DFT results

crystal & symmetry & case & method & remark & formation energy [eV] \\
\hline
In8PAs6Sb & Pmm2 & neutral vacant In site (next to 2 As, 1 P and 1 Sb), vs. pure elements, 32 atoms/cell & PBEsol+D3(BJ) & doubtful: it includes the strain energy of another functional's geometry & 2.7 \\